Relaxed structures from a DFT study of an In vacancy near the interface of HfO2 on In-terminated InAs(001)

They can include metastable forms and reference structures, such as a clean host or a free molecule. Learned potentials proposed many of the starting structures, and made any amorphous part.

A periodic cell (As40H2Hf42In47O95, charge +1), relaxed in r2SCAN:
226
Lattice="12.2171 0 0 0 12.2171 0 -0.5656 0.4822 28.2393" pbc="T T T"
O 0.764 0.76 0.027
In 11.9 2.77 0.236
In 5.911 3.315 0.245
In 8.67 6.894 0.433
In 9.34 12.029 0.507
In 2.849 0.21 0.645
In 2.746 6.677 0.769
As 1.125 4.842 1.739
As 7.455 4.914 1.746
As 10.82 7.927 1.658
As 4.578 8.103 1.84
As 7.415 10.821 1.791
As 4.527 1.736 1.93
As 10.292 1.812 2.021
As 1.314 10.797 2.004
In 2.869 3.357 3.236
As 11.844 6.224 3.245
In 9.055 9.265 3.245
In 11.942 0.184 3.331
In 5.912 6.366 3.301
In 5.979 0.147 3.402
In 2.899 9.334 3.423
In 8.959 3.711 3.708
As 1.214 7.64 4.639
As 1.373 1.707 4.759
As 4.407 4.78 4.82
As 7.537 7.766 4.825
As 7.471 1.745 4.864
As 4.456 10.826 4.941
As 10.453 10.836 4.851
In 8.975 5.877 6.025
In 2.781 6.204 6.289
In 11.933 9.178 6.285
In 2.839 0.121 6.364
In 8.909 0.124 6.359
In 5.852 3.155 6.384
In 5.991 9.251 6.413
In 0.06 2.918 6.637
As 10.406 7.54 7.703
As 7.393 4.721 7.847
As 4.332 7.741 7.824
As 1.312 10.709 7.795
As 10.461 1.595 7.926
As 4.303 1.666 7.918
As 1.307 4.771 7.963
As 7.476 10.787 7.957
In 8.95 3.238 9.363
In 5.857 6.252 9.397
In 8.994 9.112 9.376
In 2.86 9.258 9.413
In 12.015 12.191 9.383
In 5.854 12.324 9.391
In 2.835 3.199 9.495
In 11.94 6.307 9.472
As 7.437 1.664 10.804
As 1.243 1.606 10.883
As 10.601 10.584 10.926
As 4.398 10.76 10.943
As 4.31 4.804 10.995
As 10.401 4.764 10.964
As 7.388 7.723 10.991
As 1.312 7.8 11.015
In 8.918 12.172 12.162
In 5.98 3.264 12.318
In 11.905 3.141 12.383
In 2.818 12.315 12.367
In 8.892 6.242 12.602
In 2.77 6.3 12.634
In 5.957 9.318 12.584
In -0.03 9.322 12.759
As 4.482 1.638 13.669
As 10.198 1.622 13.706
As 7.729 10.732 13.95
As 1.23 4.548 14.006
As 7.325 4.66 14.131
As 10.561 7.627 14.16
As 4.279 7.934 14.16
As 1.499 11.037 14.234
In 6.017 12.328 15.105
In 3.094 3.151 15.239
In 11.812 0.422 15.317
In 8.531 2.699 15.492
In 11.522 5.527 15.511
In 5.585 6.087 15.487
In 9.463 9.354 15.808
In 3.238 9.714 15.951
O 11.082 10.784 16.047
O 10.077 4.119 16.117
O 3.906 4.903 16.067
O 5.147 10.809 16.23
O 6.686 1.683 16.43
O 2.739 1.709 16.628
O -0.139 1.999 16.785
H 8.158 9.34 16.932
O 9.431 1.697 17.185
O 1.574 9.263 17.322
O 5.622 6.34 17.645
O 10.876 8.367 17.556
O 11.784 5.377 17.69
O 8.435 6.559 17.66
Hf 10.711 3.229 17.829
O 4.135 9.054 17.822
Hf -0.249 10.136 17.751
Hf 1.458 1.703 18.033
Hf 3.869 5.302 18.076
Hf 5.681 10.376 18.188
Hf 5.841 1.823 18.264
O 4.702 3.373 18.306
O 0.79 11.949 18.292
Hf 10.239 6.729 18.512
O 7.531 11.408 18.529
O 4.906 12.298 18.501
O 2.281 3.927 18.56
O 10.119 10.897 18.614
O 2.297 6.552 18.705
Hf 9.081 0.502 18.801
Hf 7.076 6.823 18.999
O 6.909 8.896 19.017
O 9.745 4.605 19.15
Hf 2.585 8.688 19.097
O 0.11 3.101 19.206
O 7.553 2.046 19.26
Hf 0.771 5.174 19.446
O 10.03 2.135 19.649
O 2.593 1.297 19.693
O 0.464 9.631 19.69
Hf 8.64 9.976 19.737
O 2.903 10.606 19.765
O 9.03 7.795 19.877
O 11.762 6.883 19.976
O 4.363 5.13 20.055
O 7.241 5.096 20.091
Hf 3.473 3.236 20.241
O 4.343 7.93 20.201
Hf 8.466 3.512 20.321
O 5.343 10.476 20.256
O 5.048 1.914 20.434
Hf 1.229 11.519 20.416
Hf 4.243 12.146 20.471
O 11.736 12.545 20.58
O 9.006 11.867 20.737
O 2.14 4.931 21
Hf 11.542 2.395 21.11
O 1.843 7.876 21.128
Hf -0.055 8.432 21.281
O 10.227 9.558 21.253
O -0.292 4.559 21.397
Hf 3.466 6.526 21.425
O 6.884 7.328 21.488
Hf 5.621 8.927 21.512
O 7.677 9.792 21.712
O 1.238 2.549 21.828
O 2.654 12.185 21.845
O 5.805 12.372 21.923
O 6.979 3.305 22.037
O 9.723 3.255 21.997
Hf 8.879 7.985 22.031
O 8.883 5.883 22.066
Hf 10.567 11.539 22.09
O 0.404 10.479 22.185
O 3.732 2.945 22.291
Hf 6.908 5.328 22.327
O 5.004 5.629 22.519
Hf 5.512 1.992 22.607
O 11.199 1.194 22.723
O 10.861 7.47 22.666
Hf 10.569 5.126 22.819
O 4.238 8.075 22.8
Hf 1.425 4.487 22.899
Hf 2.326 1.482 23.223
Hf 7.153 11.441 23.183
O 2.742 5.897 23.331
O 5.594 10.127 23.251
O 9.024 12.307 23.382
O 0.094 5.664 23.841
Hf 9.81 1.987 23.954
O 8.614 8.107 23.999
O 4.079 1.088 24.119
O 6.697 1.092 24.109
O 11.092 3.543 24.143
O 10.832 10.674 24.061
O 1.875 3.178 24.35
O 1.04 0.46 24.372
O 6.854 5.396 24.353
Hf 4.553 6.175 24.436
Hf 0.718 10.63 24.369
Hf 4.272 9.283 24.572
O 9.836 5.774 24.694
O 0.385 8.625 24.699
O 2.74 10.598 24.749
Hf 10.597 7.867 24.823
O 8.377 3.069 24.889
O 7.782 10.589 24.996
O 5.772 7.857 25.101
O 3.207 7.671 25.271
O 4.151 4.568 25.434
O 10.613 1.004 25.524
Hf 11.595 4.851 25.723
Hf 7.493 8.63 25.744
Hf 9.629 11.252 25.707
Hf 8.247 4.918 25.878
Hf 7.003 1.866 25.968
Hf 3.915 12.277 26.006
Hf 1.364 7.412 26.094
O 9.739 9.18 26.076
O 5.073 10.482 26.057
O 1.391 5.381 26.177
Hf 0.311 1.083 26.275
Hf 2.554 3.721 26.312
O 11.542 6.854 26.266
O 0.168 11.177 26.312
O 2.416 1.473 26.58
O 0.27 3.191 26.624
O 8.124 6.8 26.626
O 8.236 0.559 26.697
O 5.279 1.291 26.702
O 6.899 3.692 26.973
O 10.027 4.362 26.974
H 2.861 6.734 27.438
O 1.029 8.541 27.714
O 6.992 8.943 27.699
O 10.062 11.209 27.743
O 3.518 11.518 27.87
O 3.378 4.141 28.017
In -0.359 10.112 28.155
In 5.233 10.174 28.21

A periodic cell (As40H2Hf42In47O95, charge +1), relaxed in r2SCAN:
226
Lattice="12.2171 0 0 0 12.2171 0 -0.5656 0.4822 28.2393" pbc="T T T"
In 11.541 3.112 0.339
In 5.916 3.338 0.262
In 8.598 7.206 0.521
In 9.241 11.826 0.452
In 2.861 0.019 0.857
In 2.311 7.144 1.026
As 7.551 4.835 1.687
As 4.634 7.986 1.773
As 7.232 10.886 1.768
As 10.44 1.415 1.896
As 4.394 1.796 1.95
As 1.421 10.529 2.254
As 0.269 4.641 2.755
As 0.322 7.076 2.756
In 8.793 9.008 2.91
In 8.897 3.133 3.248
In 5.913 6.163 3.26
In 5.907 0.24 3.426
In 2.692 3.183 3.476
In 12.041 12.169 3.483
In 3.274 9.27 3.618
As 10.761 4.445 4.599
As 10.334 10.541 4.657
As 4.381 4.677 4.831
As 1.511 7.703 4.833
As 7.494 7.655 4.786
As 7.511 1.654 4.913
As 1.376 1.471 4.965
As 4.644 10.873 5.09
In 9.19 6.207 6.185
In 12.038 9.226 6.232
In 8.994 12.162 6.309
In 12.06 3.007 6.426
In 5.947 3.18 6.382
In 2.874 6.086 6.436
In 6.101 9.172 6.471
In 2.949 12.266 6.519
As 7.568 4.74 7.773
As 10.596 7.697 7.845
As 10.498 1.486 7.876
As 4.418 7.689 7.88
As 1.365 10.669 7.869
As 4.422 1.685 7.953
As 1.295 4.634 7.955
As 7.552 10.732 8.005
In 9.017 3.153 9.309
In 5.99 6.21 9.402
In -0.153 12.201 9.392
In 5.929 12.302 9.414
In 2.873 3.181 9.494
In -0.162 6.233 9.498
In 2.914 9.193 9.457
In 9.084 9.152 9.49
As 7.493 1.657 10.818
As 1.298 1.592 10.898
As 10.433 4.719 10.933
As 4.449 10.738 10.95
As 4.376 4.79 10.972
As 7.458 7.706 11.023
As 10.688 10.62 10.998
As 1.362 7.762 11.059
In 8.982 12.193 12.196
In 6.012 3.25 12.316
In 11.952 3.136 12.375
In 2.862 12.291 12.37
In 8.957 6.204 12.605
In 2.847 6.276 12.645
In 5.995 9.294 12.599
In 0.02 9.298 12.795
As 4.51 1.631 13.669
As 10.234 1.656 13.728
As 1.266 4.545 14.004
As 7.745 10.752 13.951
As 7.334 4.665 14.128
As 10.59 7.619 14.169
As 4.316 7.927 14.179
As 1.533 11.036 14.243
In 6.026 12.329 15.127
In 3.119 3.145 15.236
In 11.836 0.422 15.317
In 8.531 2.728 15.485
In 11.555 5.523 15.509
In 5.603 6.08 15.517
In 9.443 9.378 15.76
In 3.238 9.71 15.952
O 11.089 10.775 16.007
O 10.086 4.14 16.111
O 3.919 4.894 16.08
O 5.141 10.815 16.24
O 6.665 1.691 16.448
O 2.737 1.713 16.628
O -0.151 2.006 16.79
H 8.185 9.306 16.935
O 9.409 1.729 17.172
O 1.565 9.256 17.308
O 8.407 6.548 17.646
O 10.87 8.365 17.553
O 11.777 5.377 17.688
O 5.601 6.341 17.667
Hf -0.264 10.127 17.723
Hf 10.699 3.243 17.827
O 4.117 9.053 17.828
Hf 1.45 1.717 18.027
Hf 3.856 5.293 18.092
Hf 5.652 10.382 18.2
Hf 5.814 1.826 18.273
O 4.675 3.371 18.329
O 0.783 11.953 18.266
Hf 10.213 6.725 18.487
O 7.504 11.417 18.486
O 4.88 12.304 18.528
O 2.259 3.925 18.573
O 10.097 10.909 18.56
O 2.281 6.551 18.71
Hf 9.052 0.511 18.767
Hf 7.067 6.833 19.004
O 6.894 8.905 18.989
O 9.721 4.609 19.146
Hf 2.56 8.693 19.097
O 0.087 3.117 19.21
O 7.525 2.049 19.27
Hf 0.75 5.187 19.448
O 10.004 2.139 19.645
O 2.562 1.284 19.693
O 0.456 9.636 19.657
Hf 8.625 9.977 19.692
O 2.895 10.603 19.78
O 9 7.778 19.855
O 11.734 6.881 19.958
O 4.327 5.125 20.078
O 7.215 5.099 20.097
O 4.314 7.946 20.228
Hf 3.421 3.239 20.275
Hf 8.446 3.515 20.32
O 5.337 10.48 20.278
Hf 1.212 11.54 20.375
O 5.004 1.927 20.469
Hf 4.227 12.146 20.496
O 11.717 0.35 20.551
O 8.977 11.858 20.671
O 2.104 4.952 21.014
Hf 11.525 2.401 21.103
O 1.806 7.882 21.122
Hf -0.096 8.437 21.243
O 10.202 9.559 21.178
O -0.321 4.569 21.423
Hf 3.428 6.54 21.436
O 6.859 7.342 21.471
Hf 5.59 8.937 21.545
O 7.657 9.802 21.714
O 1.244 2.573 21.795
O 2.617 12.201 21.849
O 9.702 3.257 22
Hf 8.858 8.003 22.012
Hf 10.515 11.553 22.032
O 5.775 12.386 21.951
O 6.962 3.321 22.052
O 8.855 5.888 22.069
O 0.369 10.486 22.126
O 3.703 2.981 22.334
Hf 6.881 5.347 22.31
O 4.98 5.663 22.523
Hf 5.49 2.01 22.623
O 10.836 7.478 22.642
O 11.196 1.199 22.716
Hf 10.529 5.124 22.835
O 4.183 8.078 22.841
Hf 1.386 4.514 22.915
Hf 2.297 1.502 23.211
Hf 7.131 11.442 23.212
O 5.554 10.13 23.269
O 8.978 12.361 23.267
O 2.707 5.918 23.351
Hf 9.758 1.991 23.922
O 0.042 5.675 23.857
O 10.718 10.581 23.917
O 8.585 8.075 23.973
O 4.062 1.096 24.1
O 6.689 1.124 24.136
O 11.054 3.547 24.177
Hf 0.649 10.598 24.257
O 1.046 0.434 24.357
O 1.723 3.167 24.374
O 6.831 5.446 24.353
Hf 4.539 6.211 24.437
Hf 4.212 9.299 24.599
O 9.813 5.79 24.723
O 0.363 8.587 24.688
O 2.62 10.507 24.709
Hf 10.574 7.849 24.809
O 8.394 3.114 24.935
O 7.816 10.602 24.964
O 5.748 7.882 25.091
O 4.191 4.528 25.349
O 3.204 7.636 25.434
O 10.585 1.03 25.479
Hf 11.593 4.838 25.736
Hf 7.489 8.659 25.707
Hf 9.743 11.217 25.708
Hf 8.167 5.01 25.893
Hf 7.045 1.883 25.983
O 9.691 9.132 26.044
O 4.994 10.578 26.003
O -0.176 11.162 26.037
Hf 3.909 12.41 26.012
O 1.386 5.355 26.122
Hf 1.302 7.462 26.149
Hf 0.33 1.181 26.173
Hf 2.628 3.764 26.282
O 11.536 6.845 26.296
O 2.432 1.615 26.455
O 8.256 0.525 26.67
O 5.291 1.353 26.739
O 8.054 6.864 26.729
O 0.081 3.159 26.884
O 6.897 3.715 26.972
O 9.958 4.531 27.026
O 1.066 8.846 27.595
O 6.899 9.101 27.601
O 10.071 11.088 27.777
O 3.443 11.539 27.83
O 0.458 0.54 28.015
O 3.439 4.224 27.969
H 1.777 6.341 28.069
In -0.099 10.603 28.083
In 5.145 10.215 28.153

A periodic cell (As40H2Hf42In47O95, charge +1), relaxed in r2SCAN:
226
Lattice="12.2171 0 0 0 12.2171 0 -0.5656 0.4822 28.2393" pbc="T T T"
In 11.656 3.043 0.286
In 5.944 3.27 0.267
In 8.612 7.182 0.512
In 9.239 11.809 0.469
In 3.216 5.806 0.693
In 2.852 12.116 0.886
As 7.534 4.834 1.702
As 1.154 4.587 1.817
As 4.669 7.724 1.763
As 7.247 10.762 1.757
As 10.467 1.438 1.881
As 4.543 1.606 1.875
As 1.329 10.469 2.24
In 8.816 8.944 2.93
In 8.928 3.165 3.216
In 2.866 3.041 3.301
In 6.015 6.137 3.424
In 3.049 8.946 3.412
In 5.965 0.078 3.454
In 12.043 12.178 3.51
As 0.643 5.266 4.177
As 10.31 10.554 4.664
As 10.554 4.616 4.835
As 4.341 4.651 4.843
As 1.359 1.563 4.913
As 7.507 1.651 4.895
As 1.3 7.552 4.894
As 7.523 7.701 4.89
As 4.442 10.678 4.911
In 11.908 9.206 6.297
In 8.967 12.173 6.324
In 5.894 3.146 6.377
In 9.04 6.206 6.406
In 6.009 9.227 6.442
In 2.888 12.218 6.398
In 12.031 3.052 6.47
In 2.893 6.141 6.504
As 1.343 10.638 7.835
As 10.498 1.465 7.889
As 4.372 1.601 7.9
As 7.46 4.669 7.876
As 4.451 7.701 7.939
As 1.309 4.641 7.994
As 10.545 7.682 7.957
As 7.508 10.733 7.993
In 9.01 3.116 9.342
In -0.16 12.165 9.393
In 5.899 12.293 9.411
In 2.867 3.124 9.479
In -0.158 6.215 9.55
In 5.954 6.188 9.479
In 2.892 9.193 9.462
In 9.029 9.169 9.529
As 7.464 1.633 10.834
As 1.284 1.564 10.899
As 10.416 4.703 10.954
As 4.329 4.751 10.994
As 10.664 10.619 11.015
As 4.431 10.732 10.959
As 7.434 7.701 11.063
As 1.353 7.77 11.084
In 8.966 12.189 12.217
In 6.003 3.245 12.328
In 11.946 3.119 12.378
In 2.854 12.285 12.381
In 8.952 6.204 12.624
In 5.972 9.296 12.62
In 2.828 6.265 12.66
In 0.003 9.303 12.812
As 4.501 1.628 13.678
As 10.223 1.655 13.737
As 1.254 4.531 14.01
As 7.737 10.74 13.97
As 7.331 4.661 14.132
As 10.584 7.617 14.187
As 4.296 7.925 14.187
As 1.521 11.041 14.254
In 6.029 12.337 15.128
In 3.118 3.147 15.244
In 11.828 0.432 15.329
In 8.532 2.73 15.497
In 11.552 5.518 15.513
In 5.606 6.087 15.506
In 9.445 9.377 15.784
In 3.234 9.721 15.953
O 11.087 10.781 16.016
O 10.079 4.145 16.126
O 3.916 4.905 16.071
O 5.139 10.822 16.235
O 6.678 1.701 16.446
O 2.751 1.718 16.642
O -0.139 2.023 16.792
H 8.192 9.32 16.967
O 9.426 1.725 17.175
O 1.564 9.265 17.311
O 8.413 6.552 17.642
O 10.872 8.376 17.557
O 11.784 5.378 17.69
O 5.606 6.355 17.653
Hf -0.26 10.137 17.731
Hf 10.708 3.247 17.837
O 4.115 9.073 17.825
Hf 1.456 1.724 18.034
Hf 3.856 5.319 18.077
Hf 5.658 10.396 18.193
Hf 5.824 1.842 18.271
O 4.688 3.393 18.322
O 0.792 11.964 18.272
Hf 10.22 6.728 18.485
O 7.512 11.421 18.481
O 4.885 12.321 18.517
O 2.271 3.942 18.565
O 10.107 10.921 18.569
O 2.283 6.566 18.706
Hf 9.058 0.52 18.772
Hf 7.069 6.832 19
O 6.883 8.908 19.007
Hf 2.562 8.708 19.098
O 0.1 3.123 19.222
O 9.732 4.622 19.153
O 7.537 2.062 19.264
Hf 0.759 5.196 19.451
O 10.009 2.151 19.646
O 2.57 1.317 19.707
O 0.464 9.646 19.664
Hf 8.629 9.979 19.686
O 9 7.781 19.846
O 2.896 10.623 19.784
O 11.743 6.897 19.952
O 7.214 5.097 20.087
O 4.347 5.154 20.061
Hf 3.46 3.264 20.25
O 4.316 7.955 20.2
Hf 8.455 3.528 20.324
O 5.338 10.504 20.263
Hf 1.213 11.551 20.387
O 11.719 0.367 20.544
O 5.03 1.941 20.451
Hf 4.231 12.167 20.487
O 8.971 11.861 20.675
O 2.125 4.943 21.006
Hf 11.529 2.408 21.112
O 1.814 7.885 21.119
O 10.211 9.557 21.173
Hf -0.088 8.442 21.25
O -0.309 4.593 21.416
Hf 3.444 6.551 21.423
O 6.863 7.333 21.459
Hf 5.607 8.944 21.504
O 7.669 9.798 21.696
O 1.217 2.584 21.86
O 2.626 12.224 21.856
O 5.783 12.4 21.94
O 9.718 3.266 22.002
Hf 8.86 7.994 21.995
Hf 10.511 11.559 22.029
O 6.975 3.326 22.055
O 8.858 5.875 22.055
O 0.369 10.51 22.119
O 3.716 2.971 22.313
Hf 6.882 5.349 22.321
O 4.978 5.649 22.532
Hf 5.506 2.015 22.619
O 10.831 7.457 22.622
O 11.198 1.192 22.717
Hf 10.542 5.138 22.832
O 4.216 8.082 22.792
Hf 1.39 4.523 22.906
Hf 2.321 1.516 23.221
O 5.561 10.143 23.223
Hf 7.141 11.448 23.195
O 2.711 5.921 23.334
O 8.978 12.38 23.27
Hf 9.781 2.002 23.929
O 0.066 5.682 23.877
O 10.704 10.591 23.902
O 8.575 8.07 23.957
O 4.081 1.113 24.118
O 6.689 1.12 24.137
O 11.082 3.555 24.166
Hf 0.647 10.611 24.246
O 1.059 0.47 24.366
O 1.812 3.235 24.408
O 6.842 5.437 24.359
Hf 4.511 6.248 24.43
Hf 4.207 9.336 24.548
O 0.343 8.616 24.595
O 9.808 5.784 24.713
O 2.629 10.566 24.687
Hf 10.575 7.875 24.785
O 8.4 3.104 24.944
O 7.804 10.602 24.95
O 5.733 7.897 25.075
O 3.165 7.705 25.261
O 10.583 1.041 25.494
O 4.145 4.614 25.46
Hf 11.584 4.859 25.742
Hf 7.486 8.658 25.69
Hf 9.735 11.226 25.704
Hf 8.18 5.005 25.891
Hf 7.053 1.87 25.979
O 9.676 9.142 26.029
O 5 10.574 25.989
O -0.196 11.171 26.014
Hf 3.919 12.409 26.022
Hf 1.291 7.532 26.133
Hf 0.335 1.138 26.184
O 11.522 6.873 26.249
Hf 2.581 3.777 26.307
O 1.34 5.367 26.3
O 2.456 1.639 26.49
O 8.248 0.512 26.683
O 8.059 6.856 26.722
O 5.294 1.366 26.754
O 0.117 3.12 26.811
O 6.888 3.707 26.973
O 9.979 4.506 27.027
H 2.79 7.062 27.387
O 0.975 8.843 27.489
O 6.894 9.065 27.595
O 10.063 11.086 27.769
O 3.456 11.487 27.822
O 0.477 0.492 28.023
O 3.407 4.413 28.095
In 5.106 10.115 28.135
In -0.121 10.506 28.055

A periodic cell (As40H2Hf42In47O95, charge +1), relaxed in r2SCAN:
226
Lattice="12.2171 0 0 0 12.2171 0 -0.5656 0.4822 28.2393" pbc="T T T"
H 1.64 5.987 0.023
In 5.637 9.458 -0.003
In 5.918 3.326 0.244
In 8.71 6.902 0.437
In 9.148 11.745 0.497
In 2.825 0.158 0.615
In 2.837 5.299 1.107
As 4.314 7.599 1.559
As 7.401 4.958 1.719
As 10.755 7.948 1.801
As 7.259 10.625 1.828
As 10.255 1.509 1.925
As 4.564 1.69 1.85
As 1.353 10.768 2.056
In 2.996 3.415 3.174
As 11.98 6.227 3.19
In 2.888 9.053 3.246
In 8.865 3.389 3.26
In 5.868 6.411 3.33
In 9.009 9.261 3.342
In 5.958 0.1 3.371
In 12.044 0.174 3.414
As 1.414 1.851 4.707
As 7.446 1.755 4.84
As 10.517 4.907 4.754
As 1.133 7.647 4.76
As 4.342 10.754 4.799
As 4.436 4.803 4.899
As 7.43 7.846 4.889
As 10.432 10.897 4.871
In 2.844 0.189 6.25
In 12.08 3.294 6.288
In 11.961 9.325 6.339
In 8.938 0.216 6.401
In 5.909 3.246 6.408
In 2.786 6.222 6.364
In 8.931 6.321 6.392
In 5.903 9.375 6.414
As 10.545 1.747 7.824
As 1.361 10.833 7.805
As 4.329 1.696 7.861
As 7.433 4.781 7.916
As 4.331 7.804 7.854
As 10.489 7.799 7.914
As 1.275 4.779 7.961
As 7.458 10.866 7.952
In 12.025 12.335 9.329
In 5.851 0.173 9.393
In 2.83 3.227 9.437
In 9.023 3.267 9.361
In 5.854 6.305 9.427
In 2.864 9.329 9.426
In 11.999 6.338 9.518
In 8.98 9.287 9.488
As 7.452 1.73 10.793
As 1.266 1.665 10.892
As 10.648 10.735 10.948
As 4.301 4.825 10.981
As 10.422 4.81 10.986
As 7.394 7.779 11.016
As 1.339 7.862 11.043
As 4.415 10.814 10.96
In 8.94 12.274 12.175
In 5.987 3.313 12.314
In 11.933 3.194 12.396
In 2.819 12.355 12.372
In 2.789 6.331 12.635
In 8.905 6.286 12.612
In 5.95 9.345 12.601
In -0.026 9.376 12.761
As 4.496 1.671 13.668
As 10.223 1.684 13.736
As 7.725 10.803 13.93
As 1.248 4.591 14.03
As 7.332 4.692 14.139
As 10.575 7.663 14.165
As 4.293 7.946 14.18
As 1.516 11.064 14.244
In 5.995 12.346 15.125
In 3.095 3.159 15.247
In 11.82 0.424 15.317
In 8.527 2.727 15.503
In 11.523 5.548 15.526
In 5.587 6.092 15.51
In 9.407 9.438 15.709
In 3.234 9.707 15.959
O 11.075 10.786 16.043
O 10.084 4.133 16.138
O 3.917 4.896 16.095
O 5.15 10.8 16.238
O 6.679 1.693 16.448
O 2.751 1.708 16.636
O -0.133 1.988 16.798
H 8.2 9.304 16.927
O 9.426 1.697 17.187
O 1.579 9.242 17.319
O 10.905 8.333 17.585
O 11.795 5.354 17.707
O 5.619 6.33 17.67
O 8.436 6.52 17.666
Hf -0.264 10.093 17.735
Hf 10.719 3.215 17.834
O 4.138 9.025 17.832
Hf 1.466 1.681 18.04
Hf 3.875 5.284 18.102
Hf 5.681 10.346 18.191
Hf 5.841 1.803 18.279
O 4.707 3.357 18.346
O 0.8 11.927 18.295
Hf 10.24 6.705 18.514
O 7.531 11.39 18.523
O 4.913 12.272 18.514
O 2.288 3.907 18.585
O 10.12 10.875 18.61
O 2.298 6.529 18.727
Hf 9.083 0.481 18.791
Hf 7.087 6.806 19.006
O 6.927 8.876 18.982
Hf 2.582 8.662 19.1
O 0.115 3.077 19.217
O 9.747 4.578 19.165
O 7.555 2.018 19.269
Hf 0.77 5.147 19.461
O 2.603 1.275 19.7
O 10.034 2.105 19.655
O 0.472 9.598 19.68
Hf 8.639 9.953 19.728
O 2.915 10.576 19.762
O 9.021 7.759 19.882
O 11.754 6.843 19.99
O 4.358 5.113 20.089
O 7.235 5.068 20.101
O 4.325 7.915 20.246
Hf 3.478 3.212 20.259
Hf 8.469 3.485 20.322
O 5.354 10.431 20.271
Hf 1.231 11.484 20.392
O 5.051 1.88 20.457
Hf 4.256 12.107 20.476
O 11.745 12.518 20.584
O 9.003 11.84 20.725
O 2.134 4.901 21.03
Hf 11.547 2.361 21.113
O 1.825 7.842 21.148
O 10.217 9.528 21.236
Hf -0.071 8.4 21.275
O -0.293 4.522 21.413
Hf 3.443 6.502 21.457
O 6.865 7.31 21.488
Hf 5.595 8.902 21.563
O 7.664 9.767 21.727
O 1.248 2.52 21.834
O 2.664 12.141 21.834
O 5.804 12.323 21.941
O 9.717 3.223 22.001
O 6.977 3.275 22.042
Hf 8.867 7.96 22.034
O 8.862 5.852 22.083
Hf 10.557 11.51 22.075
O 0.405 10.433 22.169
O 3.743 2.914 22.319
Hf 6.887 5.301 22.305
O 4.993 5.627 22.546
Hf 5.527 1.948 22.619
O 11.195 1.164 22.727
O 10.845 7.434 22.663
Hf 10.558 5.096 22.82
Hf 1.413 4.445 22.92
O 4.186 8.043 22.856
Hf 2.363 1.433 23.192
Hf 7.151 11.386 23.209
O 5.586 10.073 23.317
O 2.739 5.841 23.375
O 9.022 12.278 23.372
O 0.078 5.625 23.845
Hf 9.775 1.973 23.919
O 8.595 8.06 23.999
O 10.804 10.591 24
O 4.088 1.029 24.128
O 6.704 1.051 24.121
O 11.084 3.512 24.145
O 6.834 5.355 24.348
Hf 0.701 10.53 24.326
O 1.082 12.58 24.291
O 1.827 3.099 24.384
Hf 4.545 6.115 24.475
Hf 4.237 9.195 24.633
O 9.836 5.74 24.705
O 0.376 8.533 24.688
Hf 10.579 7.809 24.827
O 2.711 10.509 24.777
O 8.35 3.041 24.874
O 7.807 10.565 25.013
O 5.779 7.787 25.111
O 4.2 4.436 25.416
O 10.601 1.049 25.521
O 3.229 7.567 25.469
Hf 11.624 4.822 25.722
Hf 9.696 11.211 25.699
Hf 8.208 4.9 25.847
Hf 7.489 8.613 25.751
Hf 7.01 1.825 25.977
Hf 3.942 12.211 26.021
Hf 0.365 1.068 26.103
O 1.436 5.327 26.127
O 9.724 9.128 26.055
O 5.062 10.4 26.091
Hf 1.298 7.467 26.228
O -0.017 11.192 26.155
Hf 2.574 3.701 26.276
O 11.528 6.803 26.305
O 2.449 1.467 26.576
O 8.141 6.768 26.634
O 8.264 0.535 26.7
O 5.301 1.216 26.716
O 0.245 3.141 26.66
O 9.991 4.248 26.912
O 6.885 3.662 26.969
O 1.069 8.864 27.499
O 6.978 8.901 27.705
O 10.022 11.107 27.746
O 3.477 11.453 27.858
O 3.37 4.417 28.001
O 0.137 0.982 28.087
In 10.934 2.728 28.097
In -0.285 10.27 28.14
